Calculated properties

## OH-terminated amorphous SiO2 (4.1 OH nm⁻²), band of the torsion of OH bonded to Si (one mode per cell) at the reacting site after the step O-H* + O-MoOCl3* → (O)2MoOCl2* + HCl (earlier: MoOCl4 binds at O-H and loses Cl as HCl), 1.5 nm² cell
rev-vdW-DF2 results
remark: such values missed their lab check in r2SCAN+rVV10; one small patch, and a learned potential made the glass; the product may have lower forms; less sure, as it couples to atoms that were held
harmonic wavenumber: 466 cm-1